Simulation summary

Crystal  System  Method  Remark  Result
tetragonal (P42/nmc) HfO2 with Al on 12.5% of the cation sites and compensating vacancies on 3.12% of the O sites, with the dopants filling adjacent cation planes in turn, normal to the polar phase's a axis  Hf₂₈Al₄O₆₂ cell at its equilibrium lattice parameters  r²SCAN+rVV10  the tetragonal cell is distorted, and is tetragonal only on average  mass per unit volume 9.740 g/cm3
loss of Cl⁻ from AlCl₂(NC₄H₈) on gas-phase electron attachment to leave neutral AlCl(NC₄H₈)  ligand: pyrrolidino  B2GP-PLYP-D3(BJ)//ωB97X-D3(BJ)  not checked against measurements  0 K thermochemical threshold energy 1.54 eV